Calculated properties

ZnSe (space group P63/mmc, no. 194); rev-vdW-DF2; electronic density of states near the Fermi level (within about 0.2 eV): 0.182 states/eV per atom; mean Fermi speed: 3.450 10⁵ m/s; energy relative to zinc blende: 276.4 meV per atom
Pd3In (space group Pm-3m, no. 221), +1.6% [110] uniaxial strain; LDA; electronic density of states near the Fermi level (within about 0.2 eV): 0.847 states/eV per atom; mean Fermi speed: 3.451 10⁵ m/s
CsKScBiTe4 (space group P2/m, no. 10); mBEEF (remark: doubtful); electron effective mass: 0.25 m0
ZrTiZn (space group I4mm, no. 107), at the lattice parameters of ZrTiAg; r²SCAN; lowest Γ-point phonon frequency excluding acoustic modes (imaginary reported as negative): 142.9 cm-1
ordered BaTe0.75Se0.25 (space group Pm-3m, no. 221); r2SCAN+D3(BJ) (remark: without LO-TO splitting); maximum zone-center phonon frequency (no LO-TO splitting): 115 cm-1
In2GaP2Sb (space group I-4m2, no. 119), 0.5 GPa; PBEsol (remark: doubtful: the gap is so narrow that the bands may be crossed or inverted); calculated band gap: 0.06 eV
ScMo5 (space group C2/m, no. 12); HSE06; calculated band gap: 0.00 eV
BaSrSi (space group F-43m, no. 216); AM05; lowest Γ-point phonon frequency excluding acoustic modes (imaginary reported as negative): 101.8 cm-1
AlAsGeSe (space group P3m1, no. 156); HSE06+D3; calculated band gap: 1.54 eV
Mn3FeAl4 (space group P4/mmm, no. 123), +3% biaxial strain parallel to (110); HSE03 (remark: doubtful: it relaxed to a cell whose proportions differ from the given one's by over 8%); electronic density of states near the Fermi level (within about 0.2 eV): 0.360 states/eV per atom; spin polarisation near the Fermi level: -51.17 %; largest on-site spin moment: 4.101 μB; elastic strain energy: 10.94 meV per atom; mean in-plane stress σ_∥ (positive = tensile): 3.836 GPa
B7N5P2 (space group I-4m2), at 20 GPa; GFN1-xTB (tight binding); V/N: 7.1 Å^3/atom
ZnAlPO (space group Pca21); r²SCAN; lowest Γ-point phonon frequency excluding acoustic modes (imaginary reported as negative): 94.76 cm-1; mean high-frequency relative permittivity: 6.415; directionally averaged long-wavelength refractive index: 2.533
AgMnInS3 (space group P1, no. 1), -1% biaxial strain parallel to (001); HSE06; largest on-site spin moment: 4.427 μB; elastic strain energy: 1.247 meV per atom; mean in-plane stress σ_∥ (positive = tensile): -0.834 GPa
CaBi2SnO6 (space group R3); MACE-MPA-0 (machine-learned potential); bulk elastic modulus: 77 GPa
NiB (space group P63/mmc, no. 194); PBEsol (remark: without LO-TO splitting); maximum zone-center phonon frequency (no LO-TO splitting): 1000 cm-1
Ru2AlGe (space group P4/mmm); PBEsol (remark: doubtful: the cell and its end members may not have kept one structure); ΔH_mix relative to RuAl (Pm-3m) and RuGe (Pm-3m): -37.50 meV per atom